4H-SiC in P63mc, F on C's site next to a vacancy of C, 4H polytype, charge +2, spin 1/2, on the quasi-cubic site of C and the quasi-cubic site of C, about C1 symmetry, nucleus: C with 4 Si at 1.87 to 1.89 Å, 1.87 Å from the atom with the most spin; PBEsol on HSE06 geometries; isotropic ¹³C hyperfine coupling a 21.9 MHz; axial ¹³C hyperfine coupling b (A∥ = a + 2b) 5.15 MHz; net spin on the atom (in its Voronoi cell) 0.054 electrons